Simulation summary

orthorhombic SnPbS2 (Pmmn), (010) surface, 8.8 Å thick film; HSE; calculated minimum vertical band gap: 0.913 eV
trigonal Al2Si2P3Br3 (P31m); r²SCAN; calculated minimum vertical band gap: 2.667 eV
monoclinic Ge2Si3 (C2/c); LAK; calculated minimum vertical band gap: 1.870 eV
rhombohedral AlGaAsSb (R3m); HSE; calculated minimum vertical band gap: 0.478 eV; orientationally averaged effective hole mass (harmonic average): 0.162 mₑ
CuAl2Se3I (Cm), (010) surface, 3.9 Å film; HSE; calculated minimum vertical band gap: 3.169 eV
CuVO3 (Cm), (010) surface, 9.4 Å film; HSE; calculated minimum vertical band gap: 0.665 eV
tetragonal Sn3La4Sr2O2 (I4/mmm), (101) surface, 4.8 Å thick film; r2SCAN-L (remark: doubtful: the gap is so narrow that the bands may be crossed or inverted); calculated minimum vertical band gap: 0.036 eV
orthorhombic TaLa2N3O (Immm), (100) surface, 4.0 Å thick film; HISS; calculated minimum vertical band gap: 2.590 eV
tetragonal LiCsI2 (P4/nmm); evGW0@PBEsol; calculated minimum vertical band gap: 5.825 eV
rhombohedral AcKSeTe (R3m), (11-20) surface, 9.3 Å thick film; HSE12; calculated minimum vertical band gap: 3.055 eV
monoclinic Si (C2/m); HISS; calculated minimum vertical band gap: 1.507 eV [observed: Si (phase not stated): smallest direct gap 3.4 eV (4.2 K, at Γ point)]
Mg3ZnO4 (Cm), (010) surface, 4.9 Å film; HSE; calculated minimum vertical band gap: 3.980 eV
rhombohedral AuNa2Rb3Sb2 (R-3m), (11-20) surface, 11.5 Å thick film; HSE; calculated minimum vertical band gap: 1.004 eV
trigonal Pb2MgS3 (P-3m1); GW (G0W0@PBEsol); calculated minimum vertical band gap: 1.186 eV
monoclinic TlSrO2Br (P2_1/m), (010) surface, 8.7 Å thick film; HSE; calculated minimum vertical band gap: 3.512 eV
tetragonal SnGe4Si (I-4m2), (100) surface, 6.1 Å layer with hydrogen surface passivation; HSE; calculated minimum vertical band gap: 1.798 eV; excess energy per unit surface area vs. the bulk and free H2 molecules: 0.254 J/m2
trigonal Al2Se3 (P3m1); rVV10; calculated minimum vertical band gap: 1.726 eV [observed: Al2Se3 (defect wurtzite, P63mc): band gap 3.1 eV (300 K)]
rhombohedral Sn4GeTe5 (R-3m), (11-20) surface, 6.6 Å thick film; HSE (remark: doubtful: the cells may differ in a second way, such as a distortion that only some of them made, so their differences needn't come from the stated change); calculated minimum vertical band gap: 0.430 eV
tetragonal Zr2La2O5Te2 (I4/mmm); r²SCAN; calculated minimum vertical band gap: 1.278 eV
hexagonal AlGa2Sb3 (P6_3mc), (10-10) surface, 7.5 Å thick film; HSE; calculated minimum vertical band gap: 1.198 eV
rhombohedral Ge4S2SeTe (R3m), (11-20) surface, 7.8 Å thick film; HSEsol; calculated minimum vertical band gap: 1.593 eV
orthorhombic CaGeO3 perovskite, (001) surface, 7.9 Å thick film; HSE; calculated minimum vertical band gap: 3.175 eV
monoclinic AlGa2NAs2 (Cm), (010) surface, 7.5 Å thick film; r²SCAN; calculated minimum vertical band gap: 1.718 eV
rhombohedral Zn2Cd2MgSe5 (R3m), (11-20) surface, 8.3 Å thick film; r²SCAN; calculated minimum vertical band gap: 2.185 eV